Computed values

## RhMnS4 (0 1 0) surface (No. 14), 5.5 Å thin film
GGA-PBEsol results
remark: doubtful
density of states within about 0.2 eV of the Fermi level: 0.578 states/eV per atom

## Au2Al, film, in (001) orientation,, t ≈ 9 Å, outermost Au atoms replaced with In
revPBE results
remark: doubtful
density of states within about 0.2 eV of the Fermi level: 0.419 states/eV per atom

## AgCuAl2 (No. 99)
r²SCAN results
density of states within about 0.2 eV of the Fermi level: 0.344 states/eV per atom

## AuCu3-type ScIn3 (1 1 1) surface, 7.7 Å thin film
WC results
remark: doubtful
density of states within about 0.2 eV of the Fermi level: 0.659 states/eV per atom

## 3R-niobium(IV) sulfide, isolated sheet, 2 ML
LDA results
density of states within about 0.2 eV of the Fermi level: 0.823 states/eV per atom

## LaPd2Sb2 (1 0 0) surface (No. 129), 9.3 Å thin film
GGA-PBE results
remark: doubtful
density of states within about 0.2 eV of the Fermi level: 0.480 states/eV per atom

## TiSSe (No. 156), isolated sheet, 2 ML
PBE+D3(BJ) results
density of states within about 0.2 eV of the Fermi level: 0.245 states/eV per atom

## tricopper silicide, film, in (100) orientation,, t ≈ 7 Å, outermost Cu atoms replaced with Zn
LDA results
density of states within about 0.2 eV of the Fermi level: 0.237 states/eV per atom

## FeB-type titanium monosilicide (0 1 0) surface (No. 62), 5.5 Å thin film
r²SCAN results
density of states within about 0.2 eV of the Fermi level: 0.489 states/eV per atom

## TiW (0 1 0) surface (No. 65), 9.1 Å thin film
GGA-PBEsol results
density of states within about 0.2 eV of the Fermi level: 1.476 states/eV per atom

## γ′-trinickel aluminide (1 1 1) surface, 8.1 Å thin film
r²SCAN results
density of states within about 0.2 eV of the Fermi level: 0.625 states/eV per atom
spin polarisation near the Fermi level: -46.01 %
largest spin moment on one atom: 0.426 μB

## δ-Al3Ni2 (0001) surface, 9.8 Å thin film
PW91 results
density of states within about 0.2 eV of the Fermi level: 0.246 states/eV per atom

## TiNbRu2 (1 1 0) surface (No. 225), 4.4 Å thin film
GGA-PBE results
remark: doubtful
density of states within about 0.2 eV of the Fermi level: 0.870 states/eV per atom

## HfTaSSe3 (No. 8), isolated sheet, 2 ML
vdW-DF results
density of states within about 0.2 eV of the Fermi level: 0.356 states/eV per atom

## manganese disilicide (1 0 1) surface (No. 140), 7.2 Å thin film
r²SCAN results
remark: doubtful
density of states within about 0.2 eV of the Fermi level: 0.610 states/eV per atom

## zirconium, film, in (11-20) orientation,, t ≈ 8 Å, outermost Zr atoms replaced with Hf
GGA-PBEsol results
density of states within about 0.2 eV of the Fermi level: 1.217 states/eV per atom